orthorhombic ScSbS$_3$ (space group Pnma) | r2SCAN+rVV10 | frequency of the most intense infrared-active mode: 236 cm-1 | IR intensity of the strongest mode: 870 km/mol per formula unit | total IR intensity per unit volume: 27.78 km/mol per Å³ | strongest IR peak intensity normalized to the sum of all IR intensities: 27 % | ω$_{max}$(Γ) without LO-TO splitting: 368 cm-1